low-cristobalite SiO₂(101) (single-silanol coverage: 4.9 nm⁻²), band of the bend of OH bonded to Si (the 3rd highest in wavenumber of 3 such; 2 modes per cell) at the reacting site after the step Hf-O-H* + ZrCl4 → Hf-O-ZrCl3* + HCl (earlier: HfCl4 binds at O-H and loses Cl as HCl, then H2O replaces the grafted group's Cl with OH, releasing HCl (three times)), in-plane cell area of 1.6 nm² | PBEsol (remark: such values missed their lab check in r2SCAN+rVV10; the product may have lower forms; less sure, as it couples to atoms that were held) | intensity-weighted centroid of the harmonic frequencies: 865 1/cm
pristine Si(001)(2×1), band of the scissor of SiH2 bonded to Cl and Si (one mode per cell) at the reacting site after the step SiH3Cl(g) → SiH2Cl* + H* (at the two atoms of one dimer (bare Si and bare Si)), in-plane cell area of 2.4 nm² | r2SCAN+rVV10 (remark: the product may have lower forms) | harmonic frequency: 929 1/cm | harmonic frequency of the deuterated isotopologue (D replacing H): 672 1/cm